Calculated properties

When HPO3 (phase not stated) is measured, the density is 2.17 g/cm³. At the r2SCAN+U+rVV10 level, HPO3 in #4 shows a density of 2.48 g/cm³ and an energy above the convex hull of competing phases of 12 meV atom⁻¹.